DFT results

S added to a regular As-As bond near the interface of Al₂O₃ on the As-terminated (001) face of In₀.₅Ga₀.₅As, 1.2 Å deep in In₀.₅Ga₀.₅As, interface 1, top As-terminated In₀.₅Ga₀.₅As(001)/Al₂O₃ interface
functional: r2SCAN
remark: one site in one model; one charge is only metastable; the same calculation in HSE06 missed its lab check
(-1/-2) charge transition level above the VBM of In₀.₅Ga₀.₅As: 0.48 eV